According to HSE06, the (100) surface plane of Cs₂CdGeTe₄ (I-42m, tetragonal) (13.5 Å thick) has an ionization potential (IP) of 5.61 eV.